DFT results

Within ωB97X-D3(BJ), gaseous PFCl2⁻ (doublet, anion of: dichlorofluorophosphine) is found to have an internuclear separation R(P–F) of 1.606 Å, a P–Cl interatomic distance (central atom to ligand) of 2.355 Å, a Cl-P-Cl bond angle of 178 degrees and a Cl-P-F bond angle of 89 degrees.